Calculated properties

- freestanding (10$\bar{1}$0)-oriented film of wurtzite GaN (P63mc, 6 cation layers thick), 2×1 slab, coverage of 2 NH$_3$ per 33 Å² on each face: LDA on r²SCAN+rVV10 geometries (remark: not checked against measurements; sensitive to the arrangement of H) absolute difference in E$_{vac}$ between the top and bottom surfaces 0.00 eV
- isolated slab with 5 metal-atom layers built from bulk P21/c HfO$_2$ in the ($\bar{1}$11) orientation, H$_2$O uptake: 3 per 44 Å² per face: LDA on r²SCAN+rVV10 geometries (remark: not checked against measurements; sensitive to the arrangement of H) absolute difference in E$_{vac}$ between the top and bottom surfaces 0.00 eV
- a free-standing (110) film of 6 cation layers cut from tetragonal (P42/nmc) Hf0.5Zr0.5O2, indexed on a 3.6 × 3.6 × 5.2 Å cell, Hf and Zr in alternate planes, with 2 HF taken up on each face per 26 Å² cell: r²SCAN+rVV10 (remark: not checked against measurements; it may have no barrier to the lower form; sensitive to the arrangement of H; only metastable) absolute difference in E$_{vac}$ between the top and bottom surfaces 0.00 eV, ionization energy shift with respect to the bare film (referenced to the bulk band edge, average of both faces) -0.62 eV
- self-standing CeO$_2$(110) film of 8 cationic layers derived from the bulk Fm-3m fluorite structure, H$_2$O uptake: 4 per 42 Å² per face: PBEsol on r²SCAN+rVV10 geometries (remark: not checked against measurements; sensitive to the arrangement of H) absolute difference in E$_{vac}$ between the top and bottom surfaces 0.00 eV
- free-standing θ-Al$_2$O$_3$(100) slab (C2/m) with 6 cation layers, indexed on a 11.8 × 2.9 × 5.6 Å cell, 2×1 cell, with 2 × (O replaced by NH) on each face per 33 Å² cell: PBEsol on r²SCAN+rVV10 geometries (remark: not checked against measurements; sensitive to the arrangement of H) absolute difference in E$_{vac}$ between the top and bottom surfaces 0.00 eV
- a free-standing (001) film of 6 cation layers cut from tetragonal (P42/nmc) ZrO2, indexed on a 3.6 × 3.6 × 5.2 Å cell, with 1 HCl taken up on each face per 26 Å² cell: HSE06 on r²SCAN+rVV10 geometries (remark: not checked against measurements; the film left that phase as it relaxed, and what it became depends on the search; sensitive to the arrangement of H) absolute difference in E$_{vac}$ between the top and bottom surfaces 0.00 eV
- a free-standing (101) film of 6 cation layers cut from rutile (P42/mnm) TiO2, 2×1 cell, with 5 H2O taken up on each face per 50 Å² cell: LDA on r²SCAN+rVV10 geometries (remark: not checked against measurements; some molecules are loosely bound and turn easily; sensitive to the arrangement of H) absolute difference in E$_{vac}$ between the top and bottom surfaces 0.23 eV
- freestanding (10$\bar{1}$0)-oriented film of wurtzite AlN (P63mc, 6 cation layers thick), 2×1 slab, coverage of 2 NH$_3$ per 31 Å² on each face: LDA on r²SCAN+rVV10 geometries (remark: not checked against measurements; sensitive to the arrangement of H) absolute difference in E$_{vac}$ between the top and bottom surfaces 0.00 eV
- free-standing (11$\bar{2}$0)-cut membrane of corundum-structured Ga$_2$O$_3$ (R$\bar{3}$c) comprising 6 cationic layers, Miller indices referred to a 5.0 × 5.0 × 13.4 Å cell, 2 HF adsorbed per 39 Å² surface cell on each side: LDA on r²SCAN+rVV10 geometries (remark: not checked against measurements; sensitive to the arrangement of H) absolute difference in E$_{vac}$ between the top and bottom surfaces 0.00 eV
- free-standing GeO$_2$(110) thin film (rutile, P42/mnm, 4 cation layers), 2×1 slab, coverage of 4 H$_2$O per 36 Å² on each face: r²SCAN on r²SCAN+rVV10 geometries (remark: not checked against measurements; some molecules are loosely bound and turn easily; sensitive to the arrangement of H) absolute difference in E$_{vac}$ between the top and bottom surfaces 0.01 eV
- isolated MgO(110) slab of 10 cation planes built from the B1 (Fm-3m) phase, 2×2 slab, coverage of 2 NH$_3$ per 50 Å² on each face: r²SCAN on r²SCAN+rVV10 geometries (remark: not checked against measurements; sensitive to the arrangement of H) absolute difference in E$_{vac}$ between the top and bottom surfaces 0.01 eV
- unsupported (100) nanosheet of 6 cation layers taken from the Pbcn polymorph of SnO$_2$ (isostructural with α-PbO$_2$), Miller indices referred to a 4.7 × 5.7 × 5.2 Å cell, 2 HF adsorbed per 30 Å² surface cell on each side: PBEsol on r²SCAN+rVV10 geometries (remark: not checked against measurements; sensitive to the arrangement of H) absolute difference in E$_{vac}$ between the top and bottom surfaces 0.00 eV